bixbyite In2O3, Bi substitutional on In, charge +1, spin 1/2, on the In site with 6 O at a mean 2.19 Å, about C2 symmetry, nucleus: In with 6 O at 2.15 to 2.20 Å, 3.89 Å from the atom with the most spin, mean of 2 alike; r2SCAN on HSE06 geometries; ¹¹⁵In nuclear quadrupole coupling constant: 144 MHz; Voronoi atomic spin population ρ: 0.002 electrons
InGaZnO4 (space group P2/m), Sn on In's site next to a vacancy of In, Ga and Zn ordered in rows, charge -1, spin 1/2, on the In site with 6 O at a mean 2.19 Å and the In site with 6 O at a mean 2.19 Å, about C1 symmetry, nucleus: In with 6 O at 2.11 to 2.27 Å, 3.98 Å from the atom with the most spin; PBEsol on HSE06 geometries; ¹¹⁵In nuclear quadrupole coupling constant: -140 MHz; Voronoi atomic spin population ρ: 0.000 electrons